Simulation summary

* RhNiSi4 (space group R-3m): GGA-PBEsol (remark: without LO-TO splitting) top zone-centre optical mode 378 cm⁻¹